- rhombohedral NaCd<sub>4</sub>As<sub>3</sub> [#166], In-for-Cd substitution (4-fold site), 1 in every 16 substituted: DFT (r2SCAN) substitutional energy 0.3 eV
- zinc-blende InP [F-43m], Er substituting for In, 1 in 16: PET-OMat-S (machine-learned potential) substitutional energy -1.4 eV
- delafossite YCuO<sub>2</sub> [#166], Ti-for-Y substitution, 1 in every 7 substituted: r2SCAN+D3(BJ) (remark: doubtful: the run may have ended in a false, metastable or unconverged electronic or spin state) substitutional energy 2.6 eV
- rhombohedral CsScS<sub>2</sub> [#160], Sb-for-S substitution (site 2 of 2), 1 in every 14 substituted: MACE-MPA-0 (machine-learned potential) substitutional energy 3.3 eV
- La3BiO [R-3m], Ge substituting for Bi, 1 in 7: hybrid DFT (HSE06) substitutional energy 0.4 eV
- cubic CaNi<sub>3</sub>O<sub>4</sub> [#223], P-for-O substitution, 1 in every 16 substituted: DFT (r2SCAN) substitutional energy 4.6 eV
- alpha-Ta, Gd on a lattice site, 1 in every 32 substituted: SevenNet-l3i5 (machine-learned potential) substitutional energy 2.0 eV
- monoclinic Ba<sub>2</sub>In<sub>2</sub>Bi<sub>2</sub>P [#12], Sn-for-Bi substitution, 1 in every 8 substituted: DFT-PBEsol (remark: doubtful) substitutional energy 0.1 eV